Computed values

Formula & System & Functional & Remark & Rh 3d5/2 core-level binding energy relative to E_F (calibrated against one experimental peak) [eV] & E_B(Rh 3d5/2) − E_B(substrate Rh 3d5/2) [eV] & Initial-state term of ΔE_B(Rh 3d5/2) relative to the substrate line [eV] & Final-state component of the Rh 3d5/2 CLS (referenced to the substrate line) [eV] \\
\hline
uncovered (111) face of rhodium & surface Rh atom (bonded to 9 Rh, and to Hf of the adsorbate; level with the adsorbate-free surface's top heavy atom) beside intact adsorbed HfCl4, θ = 1.01 nm⁻² & r2SCAN ΔSCF on r2SCAN+rVV10 geometries & its lab check passed, but had no case like this & 307.02 & -0.20 & -0.50 & 0.30 \\